Calculated properties

formula  case  functional  remark  bond length O-W (to the adsorbate) [Å]  hydrogen-bond length from H to its acceptor (accepted from O) [Å]
AlN(10-10) with one OH on each surface Al atom and one H on each surface N atom  surface O atom (bonded to W of the adsorbate; accepting an H bond from O; 1.6 Å above the adsorbate-free surface's top heavy atom) beside reacted WF6 (turned into F6OW (with O from the slab, on Al)), adsorption density 1.08 nm⁻²  r²SCAN+rVV10  the surface is metastable, as it has a lower form; other products may be lower  1.72  1.72